crystal  symmetry  system  method  result
Sr-Ir-In compound Sr2Ir2In  Immm, #71  -  DFT (r2SCAN)  field gradient Vzz (Ir) -14.3 ×10²¹ V/m²; field gradient's asymmetry (Ir) 0.67
dreyerite (bismuth orthovanadate)  -  Sn_{Bi} center  r²SCAN with HSE06 band edges  classical barrier to nonradiative capture (hole capture at charge -1) 0.47 eV
barium mercury plutonium sulfide Ba2HgPuS5  Cc, #9  -  r²SCAN+rVV10  calculated band gap 0.5 eV
CaSnO3  R-3  holes  HSE06 with spin–orbit coupling  highest power factor over relaxation time (300 K) 46 ×10¹⁰ W/(m K² s); highest power factor over relaxation time (600 K) 46 ×10¹⁰ W/(m K² s); highest power factor over relaxation time (900 K) 42 ×10¹⁰ W/(m K² s)
Tl2MnGeCl6  R-3  -  r²SCAN with spin–orbit coupling  orbital moments (spins along [1 0.04 0.01], Mn) 0.005 μB; orbital moments (spins along [0.45 1 0.36], Mn) 0.005 μB
β-Mg2P2O7  C2/m  C on O's site, site 2c at 0 0 0.5  r²SCAN with HSE06 band edges  transition level above valence band (+2/+1) 1.27 eV
Ir2RhSn2Y3Zn  Amm2, #38  -  DFT (r2SCAN)  field gradient's asymmetry (Sn) 0.15
Sr4RhTaO8  Cmmm  W on Ta's site  r²SCAN with HSE06 band edges  emission width at 300 K (hole capture at charge 0) 0.55 eV
SrPtSbO6  P312  -  hybrid DFT (HSE06)  calculated band gap 0.6 eV
TaMnSi  Pnma  -  r²SCAN with spin–orbit coupling  orbital moments (spins along b, Ta) -0.023 μB; orbital moments (spins along b, Mn) 0.074 μB; orbital moments (spins along b, Si) -0.003 μB; orbital moments (spins along c, Ta) -0.019 μB; orbital moments (spins along c, Mn) 0.062 μB; orbital moments (spins along c, Si) -0.002 μB
La-Ir-Sn compound LaIrSn5  P4/mmm, #123  -  DFT (r2SCAN)  field gradient Vzz (Ir) 3.70 ×10²¹ V/m²; field gradient's asymmetry (Ir) 0.00
Fe-Co-Pt compound FeCoPt  P6_3/mmc, #194  -  DFT (r2SCAN)  field gradient Vzz (Pt) -5.88 ×10²¹ V/m²; field gradient's asymmetry (Pt) 0.00